{"formula": "O vacancy near the interface of orthorhombic Hf₀.₅Zr₀.₅O₂(100) on amorphous Al₂O₃", "case": "2.3 Å from interface 1 in a-Al₂O₃, coordinated by 3 Al", "xc": "DFT-HSE06", "remark": "one site in one model; shallow levels aren't counted; a lower structure may be missing", "stable charge q for EF at the VBM of orthorhombic Hf₀.₅Zr₀.₅O₂ [e]": 2, "favoured charge state with the Fermi level at the conduction band edge of orthorhombic Hf₀.₅Zr₀.₅O₂ [e]": 0.00}